{"formula": "bare Ru(0001) vs. a-HfO2 (6.7 OH/nm²)", "case": "initial uptake of tetrakis(dimethylamido)hafnium after the inhibitor trimethylamine (100 Pa; a full layer wherever it stays), gas-phase precursor at a pressure of 10 Pa", "xc": "transition-state theory on rev-vdW-DF2//r²SCAN+rVV10 (no better than guessing on published processes)", "remark": "this method missed its lab check on sticking probabilities; first steps on ideal surfaces, not a film's selectivity; one patch of a glass that a learned potential made; this approach missed its lab check on selectivity; uptake on Ru(0001) may be too high", "orders of magnitude by which uptake on Ru(0001) is faster than on HfO2 at 150 °C": -17.9, "orders of magnitude by which uptake on Ru(0001) is faster than on HfO2 at 250 °C": -16.5, "orders of magnitude by which uptake on Ru(0001) is faster than on HfO2 at 350 °C": -15.4}